Computed values

r2SCAN run on monoclinic Ca3EuZr4O12 (Pm, no. 6) finished: Eu 5d electron count per atom (filled states) = 0.9, band center ε_5d − E_VBM of occupied Eu states = -5.84 eV, Eu 4f electron count per atom (filled states) = 6.9, band center ε_4f − E_VBM of occupied Eu states = -0.06 eV, Zr 4d electron count per atom (filled states) = 1.8, band center ε_4d − E_VBM of occupied Zr states = -6.53 eV
r2SCAN run on monoclinic Ga4SnS7 (Pc, no. 7) finished: Ga 4s electron count per atom (filled states) = 1.0, band center ε_4s − E_VBM of occupied Ga states = -7.50 eV, Ga 4p electron count per atom (filled states) = 1.7, Sn 5s electron count per atom (filled states) = 1.9, band center ε_5s − E_VBM of occupied Sn states = -4.72 eV, Sn 5p electron count per atom (filled states) = 1.6
r2SCAN+rVV10 run on triclinic C18H26CuN4O4 (P-1, no. 2) finished: N 2p electron count per atom (filled states) = 3.3, band center ε_2p − E_VBM of occupied N states = -5.14 eV, H 1s electron count per atom (filled states) = 0.7, band center ε_1s − E_VBM of occupied H states = -5.93 eV, Cu 3d electron count per atom (filled states) = 9.3, band center ε_3d − E_VBM of occupied Cu states = -2.20 eV
r2SCAN run on orthorhombic TlSbO4 (Cmmm, no. 65) finished: Tl 6s electron count per atom (filled states) = 0.7, band center ε_6s − E_VBM of occupied Tl states = -5.38 eV, Tl 6p electron count per atom (filled states) = 0.7, band center ε_6p − E_VBM of occupied Tl states = -3.22 eV, Sb 5s electron count per atom (filled states) = 0.7, band center ε_5s − E_VBM of occupied Sb states = -8.06 eV